We ran DFT-PBE on rhombohedral magnesium zinc oxide MgZnO2 [R3m, No. 160] ((0001) in-plane biaxial strain of +2%) and found that its lowest optical phonon frequency at Γ (imaginary shown as negative) is 125.8 cm-1 and its direction-averaged optical dielectric constant is 3.905.

When CuPt-ordered In2PAs ((0001) in-plane biaxial strain of -1%) is calculated with MACE-MPA-0 (machine-learned potential), the lowest optical phonon frequency at Γ (imaginary shown as negative) is 51.94 cm-1.